{"compound": "orthorhombic Hf0.5Zr0.5O2 between TiN(111) electrodes", "system": "Si on Zr's site (2.1 Å into the orthorhombic Hf0.5Zr0.5O2 from the electrode's outer plane that the polarization points towards; nearest its centre are Si at 0.0 Å, O at 1.8 Å and Ti at 2.6 Å) in a stack", "method": "PBEsol on r2SCAN geometries", "remark": "atoms' shifts narrowly missed their lab check; one small model of the interface; includes a wider rearrangement of the stack; atoms move off their sites; the stack's own moments are left out", "defect-induced ΔE_B(O 1s) (initial state, one atom 3.0 Å from the defect center, lower of 2 distinct values there) [eV]": -0.45, "defect-induced O 1s XPS binding energy shift in the initial-state approximation for the one atom of the higher-valued of 2 types located 3.0 Å from the center of the defect [eV]": -0.04, "defect-induced Hf 4f core-level binding-energy shift without final-state effects, for an individual atom 3.0 Å from the defect centre [eV]": -0.48, "defect-induced O 1s core-level binding-energy shift without final-state effects, for an individual atom 3.2 Å from the defect centre [eV]": -0.32, "defect-induced Ti 2p core-level binding-energy shift without final-state effects, for an individual atom 3.3 Å from the defect centre [eV]": 0.41, "defect-induced O 1s core-level binding-energy shift without final-state effects, for an individual atom 3.3 Å from the defect centre [eV]": 0.08}
{"compound": "SiO₂ on (11̄00) 4H-SiC", "system": "interstitial C (charge 0; 1.1 Å into the amorphous SiO2 from the interface; nearest its centre are C at 0.0 Å, O at 1.3 Å and O at 1.3 Å) in a stack", "method": "PBEsol on HSE06 geometries", "remark": "atoms' shifts narrowly missed their lab check; one small model of the interface", "defect-induced O 1s core-level binding-energy shift without final-state effects, for an individual atom 2.8 Å from the defect centre [eV]": 0.33, "defect-induced O 1s core-level binding-energy shift without final-state effects, for an individual atom 2.9 Å from the defect centre [eV]": 0.61, "defect-induced C 1s core-level binding-energy shift without final-state effects, for an individual atom 3.1 Å from the defect centre [eV]": 0.30, "defect-induced ΔE_B(O 1s) (initial state, one atom 3.3 Å from the defect center, lower of 2 distinct values there) [eV]": -0.18, "defect-induced O 1s XPS binding energy shift in the initial-state approximation for the one atom of the higher-valued of 2 types located 3.3 Å from the center of the defect [eV]": 0.40, "defect-induced C 1s core-level binding-energy shift without final-state effects, for an individual atom 3.3 Å from the defect centre [eV]": -2.60}
{"compound": "non-crystalline ZrO₂ layer over a non-crystalline Al₂O₃ underlayer", "system": "interstitial H (charge -1; 3.1 Å into the amorphous Al2O3 from the interface; nearest its centre are H at 0.0 Å, Al at 1.6 Å and O at 2.5 Å) in a stack", "method": "PBEsol on HSE06 geometries", "remark": "atoms' shifts narrowly missed their lab check; one small model of the interface; includes a wider rearrangement of the stack", "defect-induced O 1s XPS binding energy shift in the initial-state approximation for the one atom of the higher-valued of 2 types located 3.1 Å from the center of the defect [eV]": -0.16, "defect-induced ΔE_B(Al 2p) (initial state, one atom 3.2 Å from the defect center, lower of 2 distinct values there) [eV]": -0.13, "defect-induced Al 2p XPS binding energy shift in the initial-state approximation for the one atom of the higher-valued of 2 types located 3.2 Å from the center of the defect [eV]": 0.09}
{"compound": "amorphous Al2O3 on amorphous InGaZnO4", "system": "O vacancy with added 2 H (charge +4; 6.3 Å into the amorphous InGaZnO4 from the interface; nearest its centre are Ga at 1.8 Å, O at 2.1 Å and O at 2.1 Å) in a stack", "method": "PBEsol on HSE06 geometries", "remark": "atoms' shifts narrowly missed their lab check; one small model of the interface; includes a wider rearrangement of the stack; an unsure alignment; the passivant doesn't stay bonded at the defect", "defect-induced O 1s core-level binding-energy shift without final-state effects, for an individual atom 3.3 Å from the defect centre [eV]": 0.44, "defect-induced Zn 2p core-level binding-energy shift without final-state effects, for an individual atom 3.8 Å from the defect centre [eV]": 0.81, "defect-induced O 1s core-level binding-energy shift without final-state effects, for an individual atom 3.9 Å from the defect centre [eV]": 0.55, "defect-induced In 3d core-level binding-energy shift without final-state effects, for an individual atom 4.7 Å from the defect centre [eV]": 0.33, "defect-induced O 1s core-level binding-energy shift without final-state effects, for an individual atom 4.7 Å from the defect centre [eV]": 0.35, "defect-induced O 1s core-level binding-energy shift without final-state effects, for an individual atom 4.8 Å from the defect centre [eV]": 0.24}
{"compound": "Mo(110)/m-HfO₂(010)/Mo(110) MIM stack", "system": "O vacancy (4.0 Å into the monoclinic HfO2(010) from the electrode's outer plane; nearest its centre are Hf at 2.1 Å, Hf at 2.2 Å and Hf at 2.3 Å) in a stack", "method": "PBEsol on r2SCAN geometries", "remark": "atoms' shifts narrowly missed their lab check; one small model of the interface", "defect-induced O 1s core-level binding-energy shift without final-state effects, for an individual atom 3.7 Å from the defect centre [eV]": -0.05, "defect-induced ΔE_B(O 1s) (initial state, one atom 3.8 Å from the defect center, lower of 2 distinct values there) [eV]": -0.04, "defect-induced O 1s XPS binding energy shift in the initial-state approximation for the one atom of the higher-valued of 2 types located 3.8 Å from the center of the defect [eV]": 0.04}
{"compound": "SiO2 on Si(110)", "system": "Si dangling bond (backed by three O) with P in place of the Si (charge 0; 4.3 Å into the amorphous SiO2 from the interface; nearest its centre are P at 0.0 Å, O at 1.6 Å and O at 1.6 Å) in a stack", "method": "PBEsol on HSE06 geometries", "remark": "atoms' shifts narrowly missed their lab check; one small model of the interface", "defect-induced ΔE_B(O 1s) (initial state, averaged over 3 atoms 1.6 Å from the defect center) [eV]": 0.27, "defect-induced Si 2p core-level binding-energy shift without final-state effects, for an individual atom 2.8 Å from the defect centre [eV]": 0.09, "defect-induced Si 2p core-level binding-energy shift without final-state effects, for an individual atom 3.1 Å from the defect centre [eV]": 0.10, "defect-induced Si 2p core-level binding-energy shift without final-state effects, for an individual atom 3.2 Å from the defect centre [eV]": 0.11, "defect-induced O 1s core-level binding-energy shift without final-state effects, for an individual atom 3.2 Å from the defect centre [eV]": 0.01, "defect-induced O 1s core-level binding-energy shift without final-state effects, for an individual atom 3.5 Å from the defect centre [eV]": 0.05}
{"compound": "amorphous Al2O3 between TaN(001) electrodes with 4.8 more O per nm²", "system": "O vacancy (2.0 Å into the amorphous Al2O3 from the electrode's outer plane; nearest its centre are Al at 2.0 Å, O at 2.1 Å and Ta at 2.2 Å) in a stack", "method": "PBEsol on r2SCAN geometries", "remark": "atoms' shifts narrowly missed their lab check; one small model of the interface; the stack has a lower, rebuilt form; includes a wider rearrangement of the stack", "defect-induced O 1s core-level binding-energy shift without final-state effects, for an individual atom 2.8 Å from the defect centre [eV]": 0.40, "defect-induced N 1s core-level binding-energy shift without final-state effects, for an individual atom 2.9 Å from the defect centre [eV]": 0.38, "defect-induced O 1s core-level binding-energy shift without final-state effects, for an individual atom 3.0 Å from the defect centre [eV]": -0.64, "defect-induced Al 2p core-level binding-energy shift without final-state effects, for an individual atom 3.0 Å from the defect centre [eV]": 0.28, "defect-induced N 1s core-level binding-energy shift without final-state effects, for an individual atom 3.1 Å from the defect centre [eV]": -0.15, "defect-induced ΔE_B(O 1s) (initial state, one atom 3.1 Å from the defect center, lower of 2 distinct values there) [eV]": 0.09}
{"compound": "non-crystalline SiO₂ layer over a non-crystalline InGaZnO₄ underlayer", "system": "interstitial O (charge +1; spin moment 1 μB; 2.7 Å into the amorphous InGaZnO4 from the interface; nearest its centre are O at 0.0 Å, O at 1.3 Å and In at 2.4 Å) in a stack", "method": "PBEsol on HSE06 geometries", "remark": "atoms' shifts narrowly missed their lab check; one small model of the interface; includes a wider rearrangement of the stack", "defect-induced O 1s core-level binding-energy shift without final-state effects, for an individual atom 1.3 Å from the defect centre [eV]": 3.05, "defect-induced In 3d core-level binding-energy shift without final-state effects, for an individual atom 2.4 Å from the defect centre [eV]": -0.14, "defect-induced In 3d core-level binding-energy shift without final-state effects, for an individual atom 2.5 Å from the defect centre [eV]": -0.12, "defect-induced O 1s core-level binding-energy shift without final-state effects, for an individual atom 2.6 Å from the defect centre [eV]": 0.03, "defect-induced ΔE_B(O 1s) (initial state, one atom 2.9 Å from the defect center, lower of 2 distinct values there) [eV]": -0.50, "defect-induced O 1s XPS binding energy shift in the initial-state approximation for the one atom of the higher-valued of 2 types located 2.9 Å from the center of the defect [eV]": 0.03}